First-principles data

Within HISS, an O vacancy near the interface of amorphous Al2O3 on bixbyite In2O3(001) (0.0 Å into the bixbyite In2O3 from interface 1, at a site bonded to 1 Al + 2 In) (remark: one site in one model; shallow levels aren't counted) is found to have a stable charge with the Fermi level at the VBM of bixbyite In2O3 of 2 e and a stable charge with the Fermi level at the CBM of bixbyite In2O3 of 0.00 e.